Simulation summary

RPBE + defect scattering theory gives Cu3Al (space group Pmmn) (with the a axis shorter than b) (remark: not checked against measurements) a Δρ0 per at.% excess Cu, Cu_Al antisite-compensated, dilute limit of 2.61 micro-ohm cm and a Δρ₀ per at% excess Al, with Al substituting on the 4e Cu sublattice, dilute limit of 2.28 micro-ohm cm.